First-principles data

Calculations on Fe$_{4}$AsP$_{3}$Se$_{4}$ (P1) with HSE yield an average distance d$_{avg}$ from As to the 4 nearest atoms of 2.361 Å.